At the HSE06 level, the (B_Al–V_N) defect complex in wurtzite AlN (space group P6_3mc, No. 186) (charge +2, spin 1/2, about Cs symmetry, nucleus: N with 4 Al at 1.85 to 1.92 Å, 1.85 Å from the atom with the most spin, mean of 2 alike) shows a p-projected spin magnetization within the atom's PAW sphere of 0.018 electrons. At the PBEsol level, rock salt AlN with Mg on 6.25% of the cation sites and compensating vacancies on 2.08% of the N sites (stress-free, one quasi-random Al45Mg3N47 cell) (remark: the same calculation in r2SCAN+rVV10 missed its lab check) shows a relative energy with respect to the wurtzite phase of 145.9 meV per formula unit. According to ωB97M-V/SMD//B3LYP-D4, transition state 2 of the aqueous-phase SiF3-N(CH3)2 + H3PO4 reaction (Si–N scission, cluster model of SiCN) (3 further explicit waters, etchant at 1 mol/L, associative path; at this point: Si-O forms) has a Si-N Wiberg bond order (bond to the leaving group) of 0.45, an intrinsic atomic orbital partial charge on the central silicon atom of 2.00 e, a q_IAO(leaving N) of -0.48 e and a Si-O WBO (bond being formed) of 0.06. At the RPBE level, an adsorbed Ru monomer on compressively strained Au(111) (1.5%, biaxial) (remark: not checked against measurements) shows an activation energy for adatom hopping along the easiest direction of 0.057 eV. According to r²SCAN on r²SCAN+rVV10 geometries, a Cl atom (bonded to Nb; Cl-Nb 2.31 Å) of intact adsorbed NbCl5 on amorphous HfO2 with 6.7 OH per nm² (coverage 0.84 per nm²) (remark: one small patch, and a learned potential made the glass; a bond of the surface opens) has a Bader atomic charge q(Cl) in the electronic ground state of -0.52 e, an atoms-in-molecules (AIM) charge on Cl with the core vacancy present and its charge counted of 0.09 e and a core-hole-induced increase in the adsorbate's Bader electron count (overestimates CT) of 0.15. At the r²SCAN+rVV10 level, the band of the O-H stretch of hydrogen-bonded OH bonded to Si (one mode per cell) at the reacting site after the step O-SiMe3* + InMe3 → O-InMe2* + SiMe4 (earlier: SiMe3(NMe2) binds at O-H and loses NMe2 as HNMe2) on α-cristobalite SiO2(101) surface with 4.9 single silanol groups per nm² (1.6 nm² cell) (remark: such values missed their lab check in r2SCAN+rVV10; the product may have lower forms) shows a harmonic frequency of 3484 cm-1 and a harmonic frequency with H replaced by D of 2541 cm-1. At the HSE06 level, Zn on Ga's site next to Zn on Ga's site in wurtzite GaN (space group P63mc) (in its lowest form at each charge) (remark: not checked against measurements) shows a formation energy change ΔE_form of the defect in charge state 0 for a -1.5% hydrostatic change in cell volume of 61 meV, a formation energy change ΔE_form of the defect in charge state 0 for a +1.5% hydrostatic change in cell volume of -64 meV, a formation energy at -2% (001) biaxial strain relative to the unstrained crystal, q = 0 of -47 meV, a formation enthalpy change of the defect in charge state 0 with uniaxial loading along [100] to -1% strain, preferred orientation of -10 meV and a formation enthalpy change of the defect in charge state 0 with uniaxial loading along [100] to +1% strain, preferred orientation of -8 meV. At the HISS level, a H_i center in cubic Cu2O (space group Pn-3m, No. 224) (net spin 1 μB at charge 0 and 0 μB at charge -1, in a metastable form at charge 0) shows a mass-weighted lattice relaxation ΔQ between the 0 and -1 charge states of 6.08 amu^½ Å and a largest atom displacement on changing charge state, 0/-1 of 0.81 angstrom. At the r²SCAN+rVV10 level, an adsorbed Rh monomer on ML 1T-PtS2 (remark: this method missed its lab check on barriers; the search for paths was incomplete; a saddle lies slightly off the traced path) shows an activation energy for adatom hopping along the easiest direction of 0.340 eV. According to r²SCAN-D4//ωB97X-D3(BJ), the gas-phase ligand-exchange reaction WOF4 + SiCl4 → WOClF3 + SiCl3F (remark: not checked against measurements; part of the path wasn't followed, so the barrier may be higher) has a ΔH‡(298 K) from separated reactants on the singlet surface of 70.9 kJ/mol. At the ωB97M-V//r²SCAN+rVV10 level, the ligand transfer F* + BCl3 → Cl* + BFCl2, which hands Cl to a top Hf atom (originally bonded to 6 F) on (100) HfF4 surface (1.52 nm² cell) (remark: not checked against measurements) shows an energy of the most strongly bound state found relative to the separated reactants of -1.11 eV and a ΔE_r from the lowest-energy bound state found to the separated products of 0.72 eV. At the HSE06 on r²SCAN geometries level, a Zn atom (bonded to 4 O and 1 H; to 4 O without the defect; 1.89 Å from the defect) at an O vacancy holding two H (charge 0; as two H on metals; the missing O was bonded to 4 Zn; nearest metals Zn at 1.7 Å, Zn at 2.0 Å, Zn at 2.5 Å, Zn at 3.1 Å and Zn at 3.4 Å) in non-crystalline In-Zn oxide of metal composition In:Zn = 1:3 (remark: such values missed their lab check; a learned potential made the glass; includes a lasting rearrangement of the glass) shows a ⁶⁷Zn NQCC (C_Q) of 9.3 MHz. According to B3LYP-D4/C-PCM, the first transition state in the aqueous cleavage of the Si-O bond of Si(OSiH3)3-OH (a cluster model of SiO2) by water (helped by F⁻) (3 further explicit waters, etchant at 1 mol/L, associative path; at this point: Si-O forms and 2 H transfers) has a d(Si–O) for the bond to the leaving group of 1.677 angstrom, an abs(ν_imag) of 630 cm-1, a d(Si–O) of the forming bond of 1.850 angstrom and a ∠(forming bond, bond to LG) of 91 degrees. According to r2SCAN, a vacancy of Ge next to interstitial O in zinc-blende SiGe (space group F-43m) (an ordered alloy, charge 0, C2v symmetry, local vibrational mode: the highest of 5, an asymmetric Si-O-Si stretch) has a harmonic vibrational frequency of 848 cm-1, a vibrational wavenumber in the harmonic approximation using a cell with 64 sites and a single k point of 844 cm-1 and a harmonic vibrational frequency with ¹⁸O substituted for ¹⁶O at the defect O atom of 810 cm-1. At the HSE06 on r²SCAN geometries level, a Zn atom (neighbours O at 2.00, 2.06, 2.08, 2.15 and 2.15 Å; nearest metal Zn at 3.04 Å; 2.56 Å from the defect) at interstitial H (charge +1; as a hydroxyl; nearest metals In at 2.4 Å, In at 2.4 Å, Ga at 2.4 Å, Zn at 2.6 Å and Zn at 3.2 Å) in In-Ga-Zn oxide (amorphous, 3:1:2 metal atomic ratio) (remark: such values missed their lab check; a learned potential made the glass) shows a ⁶⁷Zn NQCC (C_Q) of -8.0 MHz and an electric field gradient asymmetry parameter of 0.70. According to LC-ωPBE-D3(BJ)/SMD//B3LYP-D4 with no outer waters, the aqueous conversion of [Zr(C6H5O3)(OH)3(H2O)] (distorted octahedral, singlet, ligand bound by 1 carbonyl O and 1 phenolic O) to [Zr(C6H5O3)(OH)3(H2O)2] (pentagonal bipyramidal, singlet, ligand bound by 1 carbonyl O and 1 phenolic O) (balanced by liquid water; ligand, in any protonation state: maltolate) (remark: not checked against measurements) has a standard Gibbs free energy change at 25 °C of 31.8 kJ/mol.